Compound  Space group  Case  Method  Remark  net magnetization [μB per atom]
Cu6MoNb  No. 123  lattice fixed to that of NbMoAl6  PBEsol+SOC  -  0.2
VCsS2  No. 15  -  DFT (PBEsol)  -  0.1
NiSiO3  No. 148  -  TASK  -  0.4
Fe3Cd2Si  No. 166  -  hybrid DFT (HSE06)  -  1.4
RhNaF6  No. 148  -  mBEEF  -  0.2
CoSrS2O8  No. 12  lattice fixed to that of BaCoS2O8  hybrid DFT (HSE06)  -  0.2
MnCdS2  No. 25  -  DFT (PBEsol)  not the ground state  1.2
Tl2VF4  No. 139  +0.8% biaxial strain parallel to (001)  HISS  -  0.4